| Formula | Space group | Case | Method | Remark | Result |
|---|---|---|---|---|---|
| CoPtAgCu intermetallic | Pmm2 | keeping the CoNiAgCu lattice | PBEsol+SOC | - | average DOS within approximately ±0.2 eV of the Fermi level 0.997 states/eV per atom; maximum spin magnetic moment on a single atom 1.467 μ_B; magnitude of the largest atomic orbital magnetic moment 0.138 μ_B |
| TiNiAgAl | F-43m | - | PBEsol | - | bulk modulus 145 GPa |
| zirconium nickel germanide (ZrNi2Ge) | P63/mmc | - | PBEsol | - | computed band-gap energy 0.00 eV |
| ordered Ga0.5Al1.5BN3 | P3m1 | at p = 10 GPa | optB88-vdW | doubtful | average electron effective mass 0.71 mₑ |
| SrMnSb2 | P4/nmm | +1.5% biaxial strain in the (001) plane | LDA | - | computed band-gap energy 0.00 eV |
| BiS | P-3m1 | - | rev-vdW-DF2 | doubtful | average DOS within approximately ±0.4 eV of the Fermi level 0.163 states/eV per atom |
| tin oxide (SnO) | Pmn21 | [100], [001] shear strain component = +6.75% | mTASK | - | hole conductivity effective mass (directional harmonic mean) 0.703 mₑ |
| KRuO3 | Pm-3m | - | r²SCAN+SOC | - | average DOS within approximately ±0.2 eV of the Fermi level 0.734 states/eV per atom |
| barium lutetium oxide (BaLu2O4) | Fd-3m | - | PBEsol | - | hole conductivity effective mass (directional harmonic mean) 1.372 mₑ |
| Sn3GeSi2 | C222 | - | SCAN | - | volume 27.7 A^3/atom |
| Y4InTe2S | I4/mmm | - | PET-OMat-S (machine-learned potential) | - | volume 27.7 A^3/atom |
| lead zinc sulfide (Pb3ZnS4) | Pmn21 | keeping the Pb3SnS4 lattice | PBEsol | - | computed band-gap energy 0.75 eV |